- InPt2Ba [P63/mmc]: r2SCAN meta-GGA average QTAIM charge of Ba 1.33 e, average QTAIM charge of Pt -0.96 e, average QTAIM charge of In 0.58 e